Computed values

PBEsol run on orthorhombic ordered TiGa0.5Al0.5 [Pmmm], (110) surface, 4.6 Å film finished: E_vac − EF = 4.40 eV
PBE run on marcasite-type ruthenium diarsenide [Pnnm], (100) surface, 13.7 Å film finished: E_vac − EF = 4.79 eV
WC run on TiMo [Cmmm], (010) surface, 9.3 Å film finished: E_vac − EF = 4.66 eV
PBE run on rock-salt HfC [Fm-3m], (001) surface, 13.8 Å film finished: E_vac − EF = 4.02 eV; vs measured: HfC (Fm-3m): work function = 3.47 eV (298 K)
PBE run on L12 Ag3Au, (111) surface, 7.2 Å film finished: E_vac − EF = 4.69 eV
LDA run on hexagonal tantalum mononitride (TaN) [P63/mmc], (10-10) surface, 10.1 Å film finished: E_vac − EF = 4.82 eV; vs measured: TaN (phase not stated): work function = 4.3 eV (film, approximate, gate metal)
PBE+D3(BJ) run on trigonal HfSTe [P3m1], atomically thin sheet, 3 layers (remark: doubtful) finished: E_vac − EF = 4.80 eV
r2SCAN run on B2 CoFe [Pm-3m], (110) surface, 8.0 Å film finished: E_vac − EF = 4.86 eV
r2SCAN run on AgCuAl2 [R3m], (11-20) surface, 8.6 Å film finished: E_vac − EF = 4.11 eV
WC run on RuCuAl4 [P4/nmm], (100) surface, 10.3 Å film finished: E_vac − EF = 4.25 eV
LDA run on hexagonal ordered Hf0.5Zr0.5 [P-6m2], (11-20) surface, 9.7 Å film finished: E_vac − EF = 2.87 eV
PBEsol run on Mo3Se8Ta, point defect Sb_{Mo} (site 2 of 3) in a sheet, 1 in 9 finished: E_vac − EF = 5.27 eV
LDA run on Fe2CoNiB2 [Fmm2], (110) surface, 5.3 Å film finished: E_vac − EF = 5.00 eV
PBEsol run on strontium digermanide (SrGe2), slab model of the (11-20) surface, about 8 Å thick, with Ca for the outermost Sr finished: E_vac − EF = 4.05 eV
PBEsol run on hexagonal GaHf [P-6m2], (11-20) surface, 7.8 Å film finished: E_vac − EF = 3.31 eV
r2SCAN run on tetragonal thorium digermanide (ThGe2) [I41/amd], (110) surface, 7.1 Å film finished: E_vac − EF = 3.83 eV